First-principles data

r2SCAN+SOC run on Fe2GaV (Fm-3m), -2.25% biaxial strain in the (001) plane, other dimensions held finished: N(E) within ~0.2 eV of E_F = 0.037 states/eV per atom, strain energy = 22.10 meV per atom, mean in-plane stress (negative in compression) = -14.60 GPa
PET-OMAD-S+D3(BJ) (machine-learned potential) run on CdGeK2S4 (C2, #5) finished: G_Hill = 12.02 GPa, Young's modulus E in the Hill approximation = 31.49 GPa, Poisson's ratio (Hill) = 0.310, speed of sound (longitudinal, polycrystalline) = 3.631 km s⁻¹, shear sound speed (polycrystalline) = 1.904 km s⁻¹, Debye temperature (elastic) = 218.3 K